Computed values

When Mn2Ga2Si in P-3m1 (-2% biaxial strain in the (0001) plane) is calculated with DFT (LDA), the cell volume per atom is 12.9 Å³/atom.